[r²SCAN] monoclinic IrPtSb4 (space group P21/c, no. 14): absorption of a small sphere in water (400 to 700 nm) = 8.8 μm²/μm³, absorption of a small sphere in water (700 to 1350 nm) = 4.4 μm²/μm³
[r²SCAN] tetragonal Hf4IrCu (space group P4/mmm, no. 123): absorption of a small sphere in water (400 to 700 nm) = 14 μm²/μm³, absorption of a small sphere in water (700 to 1350 nm) = 5.2 μm²/μm³
[r²SCAN] YAsS (space group Pnma): absorption of a small sphere in water (400 to 700 nm) = 14 μm²/μm³, absorption of a small sphere in water (700 to 1350 nm) = 3.4 μm²/μm³
[r²SCAN] orthorhombic Ba2Rh2Zn (space group Immm, no. 71): absorption of a small sphere in water (400 to 700 nm) = 16 μm²/μm³, absorption of a small sphere in water (700 to 1350 nm) = 5.6 μm²/μm³
[r²SCAN] YTaSn (space group P4/nmm): absorption of a small sphere in water (400 to 700 nm) = 14 μm²/μm³, absorption of a small sphere in water (700 to 1350 nm) = 4.8 μm²/μm³
[r²SCAN] trigonal YMgAu2Al2 (space group P-3m1, no. 164): absorption of a small sphere in water (400 to 700 nm) = 21 μm²/μm³, absorption of a small sphere in water (700 to 1350 nm) = 5.6 μm²/μm³
[r²SCAN] orthorhombic YSc3Al4 (space group Pmma, no. 51): absorption of a small sphere in water (400 to 700 nm) = 14 μm²/μm³, absorption of a small sphere in water (700 to 1350 nm) = 4.7 μm²/μm³
[r²SCAN] cubic Cu3SbS4 (space group P-43m, no. 215): absorption of a small sphere in water (400 to 700 nm) = 9.5 μm²/μm³, absorption of a small sphere in water (700 to 1350 nm) = 8.1 μm²/μm³